First-principles data

interfacial H diffusion step along O-Si⁴⁺-O in thick Si(001)/SiO2 (model D, site 16, θ(Si-O-Si) = 131° and 139°, q = +1) by r2SCAN (CP2K, relaxed) -> E_form vs. the atom in crystalline Si and a host of equal charge -1.15 eV, E_mig 1.01 eV